Computed values

formula & space group & case & method & remark & result \\
\hline
Mn2Pt3 & I4/mmm & - & PBEsol & not the ground state & net spin moment 1.7 μB/atom \\
Hf3TaSe6Te2 & P2/m & - & rVV10 & - & formation energy from the elements -1.0 eV/atom \\
BiAlF6 & R-3 & at 16 GPa & HSE06 & without LO-TO splitting & highest optical phonon frequency at Γ 650 1/cm \\
Fe2CoPtNi2 & P4mm & -1.6% biaxial strain parallel to (110) & PBEsol & - & mean atomic volume 11 Å^3/atom \\